Crystal  Symmetry  System  Functional  Remark  Result
tetragonal La₂Y₂In₂O  I4/mmm, No. 139  -  SG4  doubtful: the average over energy may be far from the value at the Fermi level itself, and can even change the other way  density of states within about 0.2 eV of the Fermi energy 0.676 states/eV per atom
trigonal LiNa₂F₆  P321, No. 150  -  r²SCAN  -  density of states within about 0.2 eV of the Fermi energy 1.693 states/eV per atom
orthorhombic Mn₂ZnAu₃  Cmmm, No. 65  -  LDA  -  computed VBM–CBM gap 0.0 eV
rhombohedral Y₆MoO₁₂  R-3, No. 148  -  PBEsol  without LO-TO splitting  highest Γ-point phonon frequency 747 cm-1
orthorhombic Au₄Sn₂BiSb  Cccm, No. 66  -  r²SCAN  doubtful: it includes the strain energy of another functional's geometry  energy relative to the I4/mmm ordering -1.402 meV/atom
monoclinic Co₄Al₂Si₃Ge  Cm, No. 8  under 5 GPa pressure  LDA  -  density of states within about 0.2 eV of the Fermi energy 0.290 states/eV per atom
orthorhombic Ti₂TaMoS₈  Pmm2, No. 25  -  rev-vdW-DF2  -  enthalpy of formation -1.2 eV/atom
tetragonal Mn₂FeNi₂CoAl₂  P-4m2, No. 115  -  PBEsol  -  incompressibility 196 GPa